Computed values

We ran r2SCAN on interstitial F at the coincidence interface of B20 CoSi(001) with Ti(0001) (most stable site, one solute atom per 1.15 nm², matched at 6:15 surface cells, rotated by 0°, Ti strained by 3.4% and -0.5%) (remark: an idealized interface, with no sites tried inside the Ti; the partner has distorted; r2SCAN probably overstates its magnetism; a lower, rearranged form isn't counted; may not be fully relaxed; the host has moments that may be an artifact; the interface was relaxed in a higher electronic state) and found that its minimum F-Ti distance from the solute is 2.01 Å, its Hirshfeld magnetic moment of the F solute is 0.01 μ_B and its V_Vor(F solute) is 12.1 Å³.